Simulation summary

At the PBEsol level, the calcium lead sulfide Ca3PbS4 (space group P4/mmm) (under 4 GPa) (remark: doubtful) shows a static dielectric constant of 18.8. According to r2SCAN, BeMg4Se3Te2 (space group Imm2) has a static dielectric constant of 8.0. According to LDA, the beryllium magnesium selenide BeMgSe2 (space group P-4m2) has a static dielectric constant of 8.0. According to PBEsol, Li2SiTe3 (space group Cc) has a static dielectric constant of 9.5.